tetragonal Co$_{2}$Pd$_{2}$Ni (I4mm) was studied in MACE-MPA-0 (machine-learned potential), where its bulk modulus equals 184 GPa.

Within HISS, a V$_\text{Sn}^{0}$ center (4-fold site) in tetragonal Sr$_{2}$Rh$_{4}$Sn$_{3}$Sb (P-4m2) (cell size N$_{atoms}$ = 30) is found to have a density of states within about 0.4 eV of the Fermi level of 0.401 states/eV per atom.

A V$_\text{O}^{0}$ center in orthorhombic Sc$_{2}$ZrO (Cmmm) (cell size N$_{atoms}$ = 36) was studied in r2SCAN+rVV10, where its density of states within about 0.4 eV of the Fermi level equals 0.859 states/eV per atom.

A neutral N vacancy (site 2 of 2) in YSc2Ga3N6 (C2/m) (36-atom cell, from the pure elements) was studied in DFT (r2SCAN), where its formation energy equals 3.67 eV.

A two-dimensional structure of monoclinic TaSn$_{3}$S$_{2}$Se$_{6}$ (P2/m) (1-layer) was studied in PET-MAD-S 1.6 (machine-learned potential) (remark: doubtful: it includes the strain energy of another functional's geometry), where its formation energy equals -0.53 eV/atom.

The (100) facet of tetragonal MoIr$_{2}$Co (I4/mmm) (5.7 Å thick film) was studied in DFT (r2SCAN), where its theoretical band gap equals 0.00 eV.

Within hybrid DFT (HSE06), a V$_\text{Pd}^{0}$ center (site 2 of 3) in tetragonal La$_{2}$Pd$_{4}$NiSb$_{3}$ (P-4m2) (cell size N$_{atoms}$ = 30) is found to have a density of states within about 0.4 eV of the Fermi level of 0.480 states/eV per atom.

A two-dimensional structure of orthorhombic Mo$_{2}$STe$_{3}$ (Pmn2$_{1}$) (2-layer) was studied in r2SCAN+rVV10, where its mean distance to the nearest neighbour equals 2.565 Å, its height between the outermost atoms equals 10.77 Å and its mean spacing of the layers equals 7.036 Å.

Within hybrid DFT (HSE06), orthorhombic Sc$_{2}$Hf$_{2}$BiAs (Imma) (remark: doubtful: it includes the strain energy of another functional's geometry) is found to have a formation energy of -0.69 eV/atom.

The (10-10) facet of rhombohedral AuBi$_{2}$Sb (R-3m) (3.7 Å thick film) was studied in hybrid DFT (HSE06), where its work function equals 4.39 eV.

An Au$_\text{Ga}$ center (site 1 of 2) in monoclinic Ga$_{2}$S$_{3}$ (site fraction 1/24) was studied in DFT-PBEsol, where its substitution energy equals 3.12 eV.

A N$_\text{i}^{0}$ center in hexagonal CaAu$_{6}$Zn$_{6}$ (P6/mmm) (pure-element reservoirs, 39-atom supercell) was studied in hybrid DFT (HSE06) (remark: doubtful: it includes the strain energy of another functional's geometry), where its formation energy equals 2.94 eV.

Within optB88-vdW, the (100) facet of tetragonal HfAuN (I4/mmm) (5.8 Å thick film) (remark: doubtful) is found to have a density of states within about 0.2 eV of the Fermi level of 0.184 states/eV per atom.

A Vac$_\text{Hf}^{0}$ center (site 3 of 3) in monoclinic Hf$_{6}$VC$_{7}$ (C2/m) (pure-element reservoirs, 42-atom supercell) was studied in PET-MAD-S 1.6 (machine-learned potential), where its formation energy equals 8.50 eV.

The (110) surface of HfIrCuAl (F-43m) (11.0 Å film) was studied in vdW-DF-cx, where its density of states within about 0.2 eV of the Fermi level equals 0.515 states/eV per atom.

The (11-20) facet of rhombohedral AgCrTe$_{2}$ (R-3m) (3.9 Å thick film) was studied in DFT (LDA) (remark: doubtful: it includes the strain energy of another functional's geometry), where its surface energy equals 0.44 J/m2.

Within DFT (r2SCAN), a Cu$_\text{Mg}$ center (site 2 of 3) in rhombohedral Mg$_{5}$Zn$_{3}$O$_{8}$ (R-3m) (6.67% Cu doping) is found to have a net spin moment of the cell of 1 μB and a largest spin moment on one atom of 0.687 μB.

Within DFT-PBEsol, a V$_\text{Sb}^{0}$ center in cubic PdSbSe (P2$_{1}$3) (cell size N$_{atoms}$ = 24) is found to have a density of states within about 0.4 eV of the Fermi level of 0.462 states/eV per atom.

Within DFT-PBEsol, the (100) surface of Ni3Cu4 (C2/m) (8.2 Å film) is found to have a mean distance to the nearest neighbour of 2.422 Å, a distance between the film's outermost nuclei of 7.455 Å and a shortest distance between two atoms of 2.382 Å.

Within rSCAN, the (11-20) facet of trigonal HgSnSe (P3m1) (10.3 Å thick film) (remark: doubtful: it includes the strain energy of another functional's geometry) is found to have a surface energy of 0.17 J/m2.

Within hybrid DFT (HSE06), the (110) surface of RbBaHgBi (F-43m) (11.9 Å film) is found to have an ionization potential of 2.97 eV.

trigonal RbFeO$_{6}$I (P312) was studied in DFT (r2SCAN), where its lattice constant a equals 5.017 Å, its lattice constant c equals 6.392 Å, its density equals 4.340 g/cm³, its mean distance to the nearest neighbour equals 1.991 Å and its shortest distance between two atoms equals 1.878 Å.

A V$_\text{S}^{0}$ center (site 2 of 5) in monoclinic CdZn$_{5}$S$_{5}$Se (Cm) (cell size N$_{atoms}$ = 36) was studied in optB88-vdW, where its theoretical widest gap near the Fermi level equals 1.586 eV and its theoretical gap between filled and empty levels equals 1.586 eV.

As measured, Ni3Fe (Pm-3m) has an ordered moment of 2.97 μB (Cu3Au type (L1_2), for Fe, 298 K, neutron diffraction and magnetization). Within hybrid DFT (HSE06), L12 Ni$_{3}$Fe is found to have a density of states within about 0.4 eV of the Fermi level of 0.257 states/eV per atom, a spin polarisation near the Fermi level of -16.26 % and a largest spin moment on one atom of 3.529 μB.